CoSi2 (cobalt disilicide) in Fm-3m, In randomly substituted for Si, 2.9 defects per 100 lattice sites, i.e. 4% of the Si sublattice by GGA-PBEsol -> density ρ 5.31 g/cm³, relative volume difference from the pristine crystal with the same number of sites (uncertain by 0.5 percentage points or more) 2.3 %
MoP (molybdenum monophosphide) in P-6m2, vacancy-mediated Ag diffusion, occupying the Mo lattice site, associated with a missing Mo atom by RPBE on r2SCAN geometries (remark: not checked against measurements; a structure wasn't relaxed in its final electronic state) -> vacancy–solute binding energy, positive for attraction 0.26 eV
AlN (wurtzite), Ca content 8.33% and Hf content 8.33% of cation sites, (0001) film with ε_xx = ε_yy = 0% in the film plane, one Al40Ca4Hf4N48 SQS supercell, all dipoles reversed together via the layered hexagonal structure by r²SCAN (remark: not checked against measurements) -> polarisation switching barrier 369.7 meV per formula unit, reaction energy of polarization switching, E_final − E_initial, without dopant rearrangement 16.0 meV per formula unit, spontaneous polarisation along c, taken as half the switched charge 122.6 μC/cm²
TiB2 (titanium diboride) in P6/mmm, F interstitial, most stable position, F coordination: 1 B + 3 Ti, F source: F2(g) by PBEsol on rescaled r2SCAN geometries (remark: not checked against measurements) -> solution energy without ZPE correction 3.83 eV, solution energy E_sol with r²SCAN ZPE 3.90 eV
amorphous GaZnO_x (Ga/Zn = 1/5), Zn atom (neighbours O at 1.91, 2.02 and 2.03 Å; H at 1.70 Å; nearest metal Zn at 2.79 Å; 1.7 Å from the defect) at an O vacancy holding two H (charge 0; as two H on metals; the missing O was bonded to 1 Ga and 3 Zn; nearest metals Ga at 1.8 Å, Zn at 2.0 Å, Zn at 2.7 Å, Zn at 2.8 Å and Zn at 3.1 Å) by HSE06 on r2SCAN geometries (remark: such values missed their lab check; a learned potential made the glass) -> zinc-67 quadrupolar coupling C_Q 18.4 MHz, electric field gradient asymmetry parameter 0.71
amorphous InGaO_x (In/Ga = 3/1), O atom (neighbours Ga at 1.81 Å (which has 4 O), In at 2.09 Å (6 O), In at 2.13 Å (5 O)), defect-free, melt-quenched sample 6, broadened by 1 eV, energy scale aligned to the experimental peak of ZnO by r2SCAN with a full core hole (remark: not checked against measurements; a learned potential made the glass) -> O K-edge XAS peak cross-section (1st of 5 peaks) 1.32 Mb, O K-edge absorption cross section at the 2nd of 5 peaks 0.77 Mb, absolute height of the 3rd of 5 oxygen K-edge absorption peaks 0.80 Mb, photoabsorption cross-section σ at O K-edge peak 4 of 5 0.51 Mb, photoabsorption cross-section σ at O K-edge peak 5 of 5 0.49 Mb
(100)-oriented Si slab with a 2×1 reconstruction and every dimer atom singly terminated by Cl, one impact of a neutral 50 eV Ar atom, incident at 30° from the normal, on a line that passes 1.19 Å from Cl 1.9 Å above the top and 1.03 Å from Si 1.2 Å below the top, slab at 0 K by PBEsol on r2SCAN geometries (remark: not checked against measurements; one trajectory, not a mean) -> permanent energy change of the relaxed substrate and any sputtered or scattered species at rest, referenced to the unbombarded substrate and free projectile 6.46 eV
clean m-HfO2(001), C atom (in C5HF6O2; bonded to 3 F and C; C-F 1.34 to 1.35 Å, C-C 1.51 Å) of reacted hexafluoroacetylacetone (enol) (split into C5HF6O2 (on Hf and O) and H (on O)), adsorbed at a surface density of 0.95 × 10¹⁴ per cm² by r2SCAN ΔSCF on r2SCAN+rVV10 geometries (remark: its lab check passed, but had no case like this; the surface is metastable, as it has a lower form; other products may be lower) -> E_B(C 1s) (adsorbate-free surface E_vac = 0, calibrated to one experimental line) 297.01 eV
rearranged, otherwise bare β-Si3N4(0001) slab with Cl adatoms at an areal density of 5.3 nm⁻², removal of one surface atom as SiCl4(g), A = 1.50 nm² per surface cell by rev-vdW-DF2//r2SCAN+rVV10 (remark: not checked against measurements; a rebuilt layer, which a real surface needn't reach; an upper bound) -> energy required for removal at the least strongly held site found, any ligands being taken from the surface 7.91 eV
hydroxylated anatase TiO2(001), with 4.7 terminal OH per nm², reaction O-Ti(OEt)3* + H2O → O-Ti(OH)(OEt)2* + EtOH (co-reactant's ligand exchange; following O-H* + Ti(OEt)4 → O-Ti(OEt)3* + EtOH; the grafted Ti is bonded to one O and one OH of the surface), 1.28 nm² cell by transition-state theory on HSE06-D3(BJ)//r2SCAN+rVV10 (remark: r2SCAN+rVV10 missed its lab check on barriers; the products lie above the transition state) -> log10 of the rate in s⁻¹ per unoccupied site for gas-phase reactant at 1 Torr crossing the barrier at 100 °C -0.7, log10 of the rate in s⁻¹ per unoccupied site for gas-phase reactant at 1 Torr crossing the barrier at 200 °C -0.2, log10 of the rate in s⁻¹ per unoccupied site for gas-phase reactant at 1 Torr crossing the barrier at 300 °C 0.1, log10 of the rate in s⁻¹ per unoccupied site for gas-phase reactant at 1 Torr crossing the barrier at 400 °C 0.4, log10 k (s⁻¹) for barrier crossing from the adsorbed state, 100 °C 5.9, log10 k (s⁻¹) for barrier crossing from the adsorbed state, 200 °C 7.4
diffusion of C along the Σ9 (114)[1-10] symmetric tilt grain boundary of fcc Ir by GGA-PBEsol (remark: the same calculation in r2SCAN missed its lab check) -> substitutional C energy relative to the most stable C site there 1.53 eV, relative energy of interstitial C, referenced to the most stable C state there 0.00 eV
a shorted capacitor of wurtzite GaN (0001) between V(110) electrodes, 8 cation planes thick, bcc V strained to fit the film, single domain by PBEsol with a finer k-mesh on r2SCAN+rVV10 geometries (remark: the same calculation in r2SCAN+rVV10 missed its lab check; an interface reacted; a band edge is near the Fermi level in r2SCAN+rVV10, so carriers may spill into the film; includes any change in the interface's bonding) -> switching-induced shift of the electron injection barrier (P away from minus toward the electrode) -1.05 eV